DFT results

According to r2SCAN+rVV10 on rescaled PBEsol geometries, the N adatom on the (111) surface of Rh [Fm-3m, cubic] (step-bound N* with 1 Rh_edge, 1 Rh_terrace and 2 Rh_foot as bonded neighbors, 1 N* per 8.0 Å of close-packed B step (triangular microfacet), unreconstructed vicinal (332), 12.3 Å terraces) (remark: not checked against measurements; run without spin, though the metal is nearly magnetic) has an energy relative to the most stable terrace site of 0.24 eV.